Calculated properties

otherwise clean GaAs(001)-β2(2×4) surface, reaction Ga(C2H5)2* → GaC2H5* + H* + C2H4(g) (β-hydride elimination; the group's β H atom goes to a surface As atom that is two bonds from its site) at a threefold atom at the trench's edge and the dimer atom that it bears (Ga-H and As-Ga(C2H5)2), A = 2.55 nm² per surface cell / HSE06-D3(BJ)//r2SCAN+rVV10 (remark: not checked against measurements; the initial surface has a lower form) / reaction energy to the separated products: 2.27 eV / reaction energy, final state = products on the surface before desorption: 1.76 eV
reaction H$_{2}$* → 2 H* on Cl-precovered (8.0 nm⁻²), Si-terminated tetragonal WSi$_{2}$(112), in-plane cell area 1.24 nm² / r2SCAN+rVV10//rev-vdW-DF2 (remark: not checked against measurements; the surface itself rearranges; the layer rearranges into a lower form than its reference; the layer has a lower arrangement that the search missed; may include a further rebuilding of the surface; the products may have a lower form, or attract) / energy of reaction with all species adsorbed separately: 0.10 eV
dissociation of adsorbed Al(CH$_{3}$CH(CH$_{2}$)CH$_{3}$)F$_{2}$ into adsorbed AlF$_{2}$ and adsorbed CH$_{3}$CH(CH$_{2}$)CH$_{3}$ on Al-terminated D023-ZrAl$_{3}$(110) / rev-vdW-DF2 (remark: this method puts whole depositions too far uphill) / energy of reaction with all species adsorbed separately: 0.47 eV
the reaction CH3NH2* → CH2NH2* + H* on Al-terminated NiAl(100) / RPBE//rev-vdW-DF2 (remark: not checked against measurements) / energy of reaction with all species adsorbed separately: -0.41 eV
Si(100)-(2×1):H with one H per dimer atom, etch step (*Si)2(*SiH)SiH + H2O2(g) → (*Si)(*SiH)SiH(OH) + *Si(OH) (H2O2 breaking the Si-Si back bond; biaxially strained by -2%), simulation cell of 1.14 nm² / rev-vdW-DF2//r2SCAN+rVV10 (remark: not checked against measurements) / E$_{rxn}$ (product minus isolated reactants): -3.72 eV
H$_{2}$ dissociation (H$_{2}$* → 2 H*) on Rh(111) with 4.0 preadsorbed CHC per nm², in-plane cell area 1.01 nm² / RPBE//rev-vdW-DF2 (remark: not checked against measurements; the surface itself rearranges; an adsorbed state may be short-lived) / energy of reaction with all species adsorbed separately: -0.81 eV
otherwise H-covered Ge(001)-2×1, with one Ga atom as the first atom's partner in its dimer, reaction Cl* + H* → HCl(g) (recombinative desorption) at neighbouring atoms of two dimers in one row (Ge-Cl and Ge-H), no H on Ga, 2.56 nm² cell / r2SCAN+rVV10 (remark: not checked against measurements) / reaction energy to the separated products: 2.19 eV
MoOCl$_{4}$* → MoOCl$_{3}$* + Cl* on Mo(110) precovered with 10.7 O/nm², in-plane cell area 1.12 nm² / r2SCAN+rVV10//rev-vdW-DF2 (remark: this method puts whole depositions too far uphill; the layer rearranges into a higher form than its reference, and a lower one may exist; a pose with a barely broken bond is lower; an adsorbed state may be short-lived; it may split as it lands; a ligand has nearly left the adsorbed molecule; the layer has a lower arrangement that the search missed) / energy of reaction with all species adsorbed separately: -1.48 eV
otherwise clean Ge(001)-2×1, strained by −3.0% in its plane, reaction GeH3* → GeH2* + H* (decomposition of an adsorbed fragment; the group's H moves to a surface Ge atom that is two bonds from its site, and its Ge atom bonds to a surface Ge atom that is two bonds from its site) at the two atoms of one dimer (Ge-GeH3 and Ge-H), 2.41 nm² cell / r2SCAN+rVV10 (remark: not checked against measurements; a state with two lone dangling bonds may have a lower, spin-polarized form) / reaction energy: -0.12 eV
HfSi(210) surface reaction CH$_{2}$CHCHC* → CHCHCHC* + H* (Si-terminated slab, cell edges b < c < a) / rev-vdW-DF2 (remark: not checked against measurements) / energy of reaction with all species adsorbed separately: -0.03 eV
elementary step cyclo[CCCCHCHCH]* → cyclo[CCCCCHCH]* + H* on the Si/Ti-terminated Ti$_{5}$Si$_{3}$(0001) surface / rev-vdW-DF2 (remark: not checked against measurements; the program warned about an electronic state) / energy of reaction with all species adsorbed separately: 0.30 eV
reaction Zr(MeCp)(CH3)* → Zr(MeCp)* + CH3* on Si-terminated ZrSi2(021) (axes c < a < b) / rev-vdW-DF2 (remark: this method puts whole depositions too far uphill) / energy of reaction with all species adsorbed separately: -1.12 eV
glassy Hf$_{2}$Si$_{2}$O$_{5}$N$_{2}$, reaction Si-O + HBr → Si-Br + H-O of one molecule with one Si-O bond, at one 1.6 Å bond picked for a low transition state and for a low product, with the attacked Si bonded to 3 O and 1 N, and the leaving O to 1 Si and 1 Hf at an angle of 137° to the bond / r2SCAN on r2SCAN+rVV10 geometries (remark: the same calculation in r2SCAN+rVV10 missed its lab check on reaction energies; a learned potential made the glass; other bonds change too; the search is unsure in glasses with a metal; the attacked bond doesn't fully break) / reaction energy relative to the gas-phase molecule and the pristine glass (negative = exothermic): 0.44 eV
CH$_{3}$OH* → CH$_{2}$OH* + H* on Ir(111) precovered with 7.8 Cl/nm², in-plane cell area 1.03 nm² / RPBE//rev-vdW-DF2 (remark: not checked against measurements; the layer rearranges into a higher form than its reference, and a lower one may exist; the search may have missed a lower arrangement of the layer) / energy of reaction with all species adsorbed separately: 0.75 eV
LaF3(0001), ligand transfer F* + AlCl(CH3)2 → Cl* + AlF(CH3)2, which hands Cl to a top La atom (originally bonded to 9 F; already with 1 Cl in place of as many F), 1.33 nm² cell / rev-vdW-DF2//r2SCAN+rVV10 (remark: not checked against measurements; other bonds change too; the ligand ends on another atom) / reaction energy from the separated reactants to the separated products: -0.33 eV
*HCO → *CO + *H on the Al/Ru-terminated RuAl(110) facet / RPBE//rev-vdW-DF2 (remark: not checked against measurements) / energy of reaction with all species adsorbed separately: -1.16 eV